With DFT (PBEsol), we obtain for CsRbInBiI6 in F-43m (remark: doubtful: the cell and its end members may not have kept one structure) an excess enthalpy over a mechanical mixture of Fm-3m Cs2InBiI6 and Fm-3m Rb2InBiI6 of 0.007 meV per atom.